First-principles data

PBE0 run on sillenite Bi12GeO20 (remark: of the electrons alone, at long wavelengths) finished: optical index n = 2.29, linear birefringence = 0.000 [experimental value: refractive index 2.6 (single crystal, at 633 nm)]
HSE06 run on thortveitite-type Mn2P2O7 (space group C2/m), on the r2SCAN+rVV10 structure (remark: on the structure from r²SCAN+rVV10, of the electrons alone, at long wavelengths) finished: optical index n = 1.71, linear birefringence = 0.0273 [experimental value: refractive index 1.695 (at 589 nm)]